r²SCAN with HSE06 band edges run on ordered Mg0.25Zn0.75Se (P-43m), Hf_Zn, alloy with an ordered atomic arrangement (remark: spin-orbit coupling matters here, and is left out; less sure for a partly filled d or f shell; the host's gap may be too narrow) finished: (+2/+1) defect level above the top of the valence band = 1.86 eV, (+2/+1) defect level below the bottom of the conduction band = 0.78 eV, (+1/0) defect level above the top of the valence band = 2.55 eV, (+1/0) defect level below the bottom of the conduction band = 0.09 eV
HISS run on bixbyite In2O3, Mg_In, at the In site with 6 O neighbors (average distance 2.19 Å), spin moment 1 μB in the 0 charge state and 0 μB in the -1 charge state, with the -1 charge state in a metastable structure (remark: the same atoms are lower as another defect; this method missed its lab check) finished: (0/-1) defect level above the top of the valence band = 1.26 eV, (0/-1) defect level below the bottom of the conduction band = 2.29 eV
HISS run on Ge, nearest-neighbor P_Ge–P_Ge pair, μ_tot(q = +2) = 0 μB, μ_tot(q = +1) = 1 μB (remark: the pair isn't bound at some charges; this method missed its lab check) finished: (+2/+1) defect level above the top of the valence band = 0.34 eV, (+2/+1) defect level below the bottom of the conduction band = 0.72 eV
r²SCAN with HSE06 band edges run on cubic La2O3 (Ia-3), S on O's site (remark: r2SCAN misplaces the host's 4f levels; the host's gap may be too narrow; the carriers probably lie mostly on the host's atoms) finished: (0/-1) defect level above the top of the valence band = 4.45 eV, (0/-1) defect level below the bottom of the conduction band = 0.47 eV
HSE run on As2Se3 (C2/m), Au_i (remark: a lower state may be missing; spin-orbit coupling matters here, and is left out; less sure for a partly filled d or f shell; this method missed its lab check) finished: (+1/-1) defect level above the top of the valence band = 0.68 eV, (+1/-1) defect level below the bottom of the conduction band = 0.34 eV
DD-r²SCAN run on bromellite (BeO), B_Be, total magnetization (μB): 1 for q = -2, 0 for q = -3, metastable minimum for q = -3 (remark: it has rearranged away from the named sites; one charge is never the lowest (negative U)) finished: (-2/-3) defect level above the top of the valence band = 9.61 eV, (-2/-3) defect level below the bottom of the conduction band = 2.10 eV
r²SCAN run on 4H-SiC, nearest-neighbor F_i–V_Si pair, at a cubic (k) Si lattice site, total spin moment 2 μB in the -1 charge state and 1 μB in the -2 charge state (remark: the spin is unsure; this method missed its lab check) finished: (-1/-2) defect level above the top of the valence band = 2.17 eV, (-1/-2) defect level below the bottom of the conduction band = 0.44 eV
DD-RSH-CAM run on ordered Ga0.75Al0.25P (P-43m), Rh_Al, alloy with an ordered atomic arrangement (remark: less sure for a partly filled d or f shell; a lower state may be missing) finished: (+1/-1) defect level above the top of the valence band = 0.88 eV, (+1/-1) defect level below the bottom of the conduction band = 1.50 eV
HISS run on gallium nitride (GaN), nearest-neighbor Li_Ga–Ge_Ga pair, μ_tot(q = +1) = 2 μB, μ_tot(q = 0) = 1 μB (remark: this method missed its lab check) finished: (+1/0) defect level above the top of the valence band = 0.64 eV, (+1/0) defect level below the bottom of the conduction band = 3.42 eV
DD-RSH-CAM run on In3AlAs4 (P-43m), Rh on In's site, an ordered alloy (remark: spin-orbit coupling matters here, and is left out; less sure for a partly filled d or f shell; a charge may not be stable) finished: (+2/+1) defect level above the top of the valence band = 0.02 eV, (+2/+1) defect level below the bottom of the conduction band = 1.14 eV, (+1/0) defect level above the top of the valence band = 0.25 eV, (+1/0) defect level below the bottom of the conduction band = 0.91 eV
HSE run on Si, nearest-neighbor Pt_Si–Ge_Si pair, μ_tot(q = +1) = 1 μB, μ_tot(q = 0) = 0 μB (remark: the spin is unsure; the pair isn't bound at some charges) finished: (+1/0) defect level above the top of the valence band = 0.37 eV, (+1/0) defect level below the bottom of the conduction band = 0.77 eV
HSE06 on r²SCAN geometries run on Au_i in amorphous HfSiO4, ensemble mean over amorphous models, lowest-energy site in each (remark: not checked against measurements; a learned potential made the glass) finished: (+3/+2) defect level above the top of the valence band = 0.86 eV, (+2/+1) defect level above the top of the valence band = 1.18 eV, (+1/-1) defect level above the top of the valence band = 3.53 eV